Simulation summary

crystal	symmetry	system	functional	remark	CBM depth below vacuum [eV]
marcasite-type FeSe2	Pnnm	(010) surface, 14.5 Å film	r2SCAN	doubtful	4.85
Hf3SnSe2S6	-	neutral Se_S (next to 2 Hf and 1 Sn) in a sheet, 36-atom cell	r2SCAN	-	6.25